[r2SCAN] ScFeC2 (Amm2) (remark: doubtful): volume per atom = 10.6 Å³/atom
[vdW-DF-cx] Sc3Sn (Pm-3m): volume per atom = 22.1 Å³/atom
[PBEsol] Ga3AlPAs3 (Pmm2): volume per atom = 22.1 Å³/atom
[r2SCAN+D3(BJ)] W2MoSe6 (P-6m2), -0.75% biaxial strain parallel to (0001): volume per atom = 20.9 Å³/atom
[PBEsol] Cu2CoAl4 (P4/mmm): volume per atom = 13.5 Å³/atom
[r2SCAN] V2NiAl2B2 (Cmmm), -3% biaxial strain parallel to (001): volume per atom = 10.2 Å³/atom
[PBEsol] Ge3Si3N8 (R3), +1.5% biaxial strain parallel to (0001): volume per atom = 10.7 Å³/atom
[PBEsol] MgCd2HgSe4 (P3m1): volume per atom = 27.9 Å³/atom
[rev-vdW-DF2] Nb4S6TeSe (Pm): volume per atom = 20.4 Å³/atom
[r2SCAN] Ag2HgSbTe4 (I-42m): volume per atom = 34.7 Å³/atom
[PBEsol] BaMg2Au2 (I4/mmm), -0.75% uniaxial strain along [001]: volume per atom = 24.4 Å³/atom
[r2SCAN] MgScNO (Pbcm), external pressure of 3 GPa: volume per atom = 12.1 Å³/atom
[PBEsol] SnGe4C (P3m1): volume per atom = 21.0 Å³/atom
[PET-OMat-S (machine-learned potential)] HfZrNb4Mo2C6 (Pm): volume per atom = 12.7 Å³/atom
[r2SCAN+SOC] Hf6CN2 (P-31m), -1.5% biaxial strain in the (10-10) plane: volume per atom = 15.4 Å³/atom
[PBEsol] RbLiH2Br2Cl2 (C2), C2 order with 44% unlike pairs: volume per atom = 24.8 Å³/atom
[MACE-MPA-0+D3(BJ) (machine-learned potential)] MoSe2 (molybdenum(IV) selenide) (P-6m2): volume per atom = 20.7 Å³/atom
[optB88-vdW] Hg3ZnSTeSe2 (Amm2): volume per atom = 29.8 Å³/atom
[GFN1-xTB (tight binding)] W3MoS8 (Imm2), external pressure of 2 GPa: volume per atom = 16.6 Å³/atom
[r2SCAN] SrCaNI (P-3m1): volume per atom = 24.9 Å³/atom
[PBEsol] ScPb2TaO6 (P4/mmm): volume per atom = 13.3 Å³/atom
[mBEEF] Sr2PtAl (R3m), -1.2% biaxial strain parallel to (0001): volume per atom = 33.5 Å³/atom
[r2SCAN+rVV10] Hf2TiV2Se10 (P-3m1): volume per atom = 22.7 Å³/atom
[EAM (force field)] FeCo6Pt7 (C2/m), +3% biaxial strain in the (001) plane: volume per atom = 13.1 Å³/atom